DFT results

Cu2CoSnS4 (I-42m) was studied in rev-vdW-DF2 (remark: in its own antiferromagnetic order), where its magnetic moment per atom equals 0.00 Bohr magnetons per atom. Within r2SCAN-L, Cr2N (No. 162) (remark: in its own antiferromagnetic order) is found to have a magnetic moment per atom of 0.00 Bohr magnetons per atom.